crystal, symmetry, theory, magnetic moment per atom [Bohr magnetons per atom]
Sc4Co3Ge, P4/mmm, rMS-RPBEl, 0.19